Within transition-state theory on optB88-vdW//r2SCAN+rVV10 (no better than guessing on published processes), the initial uptake of (ethylcyclopentadienyl)(pyrrolyl)ruthenium after the inhibitor bis(dimethylamino)dimethylsilane (100 Pa; a layer with a one-molecule gap in each cell wherever it stays, which leaves SiOCH with none) on bare Cu(111) versus methylated amorphous SiO2 (a model of SiOCH), with 2.8 Si-CH3 and 1.4 OH per nm² (precursor at 10 Pa) (remark: r2SCAN+rVV10 missed its lab check on sticking probabilities; first steps on ideal surfaces, not a film's selectivity; one patch of a glass that a learned potential made; the limits are for a further step that takes 1 s or no time; the slab may have a lower form; this approach missed its lab check on selectivity; uptake on Cu(111) may be too high) is found to have a lower bound on log10 of the ratio of uptake rates, Cu(111) to SiOCH, at 150 °C of 2.9, a lower bound on log10 of the ratio of uptake rates, Cu(111) to SiOCH, at 250 °C of 0.7, a lower bound on log10 of the ratio of uptake rates, Cu(111) to SiOCH, at 350 °C of 0.0, an upper end of the range of log10(rate on Cu(111) / rate on SiOCH) for uptake at 150 °C of 10.0, an upper end of the range of log10(rate on Cu(111) / rate on SiOCH) for uptake at 250 °C of 4.6 and an upper end of the range of log10(rate on Cu(111) / rate on SiOCH) for uptake at 350 °C of 3.3.